First-principles data

| formula | symmetry | functional | remark | result | measured |
|---|---|---|---|---|---|
| Zr3Co4Si4 | Immm | phonons alone in PBEsol, at 300 K | - | electron λ$_{mfp}$(300 K) 4.4 nm | - |
| orthorhombic chromium borate | Pnma | HSE | - | enthalpy of formation -2.40 eV per atom | - |
| tetragonal TaMg$_{3}$N$_{4}$(001) surface | I4/mmm | r²SCAN | - | surface energy σ 0.86 J/m2 | - |
| cubic AlZnIrCo | F-43m | r²SCAN | - | V/N 12.8 Å³/atom | - |
| B2 HgMn | - | r²SCAN | - | calculated band gap 0.00 eV | band gap = 0 eV (metallic, no gap) |
| rhombohedral Be$_{21}$Zn$_{6}$GeTe$_{28}$ | R3 | r²SCAN | - | elastic shear modulus 28 GPa; Young's modulus 72 GPa | - |
| CoReN2 | Pmm2 | r²SCAN | the magnetic order is undecided | largest atom-resolved magnetic moment 1.94 μB; magnetization 0.54 T; absolute value of the spin polarization at E$_{F}$ 100 %; min(E$_{non}$-FM) − E$_{FM}$ 1 meV per magnetic atom | - |
| monoclinic Zr$_{2}$Sc$_{2}$GeS$_{8}$ | P2$_{1}$/c | r²SCAN | - | elongation of the Wulff polyhedron 1.76; ECS flatness 1.03; surface area fraction of the dominant form on the equilibrium crystal shape 39 %; weighted surface energy of the Wulff shape 0.44 J/m2; formation energy E$_{f}$ of 5 nm NPs -1.576 eV per atom; degree of sphericity of the equilibrium crystal habit 0.89 | - |